DFT results

formula & case & method & remark & result \\
\hline
(0001)-oriented α-Al$_{2}$O$_{3}$ with a hydroxylated surface (15.3 bridging OH sites/nm²) & those unreacted O-H bonds that were held in place (15 per cell) around the step O-H* + HfBr4 → O-HfBr3* + HBr, 1.4 nm² supercell & finite-field PBEsol & not checked against measurements; the product may have lower forms; each bond is taken as a local mode & ΣI_IR of their stretches (after the step, E ∥ surface normal) 100 km/mol \\
NH$_{2}$-terminated α-cristobalite SiO$_{2}$(101) (4.9 NH$_{2}$/nm²) & those unreacted N-H bonds that were held in place (14 per cell) around the step N-H* + SiMe3(NMe2) → N-SiMe3* + HNMe2, 1.6 nm² supercell & finite-field PBEsol & not checked against measurements; one of several forms of this termination; each bond is taken as a local mode & integrated molar absorption coefficient summed over their IR stretching bands (before the step, field normal to the surface) 57 km/mol \\
otherwise H-passivated (110) surface of Si & those unreacted Si-H bonds that were held in place (9 per cell) around the step SiH3CH3(g) → SiH2CH3* + H* (at two bonded surface atoms (bare Ge and bare Ge)), 1.3 nm² supercell & finite-field PBEsol & not checked against measurements; the product may have lower forms; each bond is taken as a local mode & ΣI_IR of their stretches (after the step, E ∥ surface normal) 56 km/mol \\